We ran PBEsol on Co2PdPt5 [I4/mmm] (remark: without LO-TO splitting) and found that its ω_max(Γ) is 245 cm-1.
We ran PBEsol on Y2Ni2Sn [Immm] (remark: without LO-TO splitting) and found that its ω_max(Γ) is 212 cm-1.